hafnium zirconate [P2_1/m] by r²SCAN (remark: doubtful: it includes the strain energy of another functional's geometry) -> formation energy per atom -3.82 eV atom⁻¹
(111) gold surface, 7.1-Å-thick slab by WC (remark: doubtful: it includes the strain energy of another functional's geometry) -> γ_surf 0.97 J m⁻²; vs measured: Au (Fm-3m): mean surface energy 1.35 J/m² (solid-vapor)
cadmium(II) selenide, (110) slab, thickness ≈ 13 Å by GGA-PBE -> VBM depth below vacuum 5.71 eV
WSSe [R3m] by PBE+D3(BJ) -> formation energy per atom -0.74 eV atom⁻¹
CSi2 [Imm2], (100) surface, 8.0 Å film by GGA-PBE -> average nearest-neighbour interatomic distance 1.950 angstrom, film thickness (nucleus to nucleus) 7.765 angstrom, smallest interatomic separation 1.810 angstrom
Ga2TeSe [R3m] by PBE+D3(BJ) -> mean atomic volume 27.2 Å3/atom
(11-20) 2H-gallium(III) antimonide surface, 4.3-Å-thick slab by GGA-PBEsol -> VBM depth below vacuum 5.11 eV; vs measured: GaSb (F-43m): ionisation energy 4.8 eV (photoemission threshold)
PdTaNbS6 [Cm], neutral vacant sulfur site (Va(S)) (site 1 of 6), 27-atom supercell by r²SCAN+D3(BJ) -> average DOS within approximately ±0.4 eV of the Fermi level 0.252 states/eV per atom